When a surface Cu atom (bonded to O, and to O of the adsorbate; 0.6 Å below the adsorbate-free surface's top heavy atom) beside intact adsorbed HCOOH on bare, unpassivated (111) Cu2O (areal coverage of 0.81 per square nanometer) is calculated with r²SCAN ΔSCF on r²SCAN+rVV10 geometries (remark: its lab check passed, but had no case like this; another termination may be more stable; the surface is metastable, as it has a lower form; partly dissociated, with a bond stretched by over 18%; includes a rearrangement of the slab; less sure for a transition metal in a compound), the Cu 2p3/2 BE shift from the substrate signal is 0.21 eV, the Cu 2p3/2 XPS shift due to initial-state effects, measured from the substrate's own peak is -0.17 eV and the Cu 2p3/2 core-level shift from the substrate line (final-state part only) is 0.38 eV. We ran HSE06 ΔSCF on r²SCAN+rVV10 geometries on a Cu atom (in CHCuO2; bonded to 2 O and C, and to 2 O of the surface) of the adsorbed product of the step O-Cu(hfac)* + HCOOH → O-Cu(O2CH)* + Hhfac (earlier: Cu(hfac)2 binds at O-H and loses hfac as Hhfac) on (101)-oriented α-cristobalite SiO2 with a single-silanol surface concentration of 4.9 × 10¹⁴ cm⁻² (areal coverage of 0.61 per square nanometer) (remark: not checked against measurements; the product may have lower forms; less sure, as electrons probably drifted into a level that the hole pulls down; about the mean of a spin-split line; less sure for a transition metal in a compound) and found that its core-level Cu 2p3/2 binding-energy shift (relative to Cu bonded to 2 O and 2 C in gaseous Cu(hfac)(vtms)) is 1.03 eV.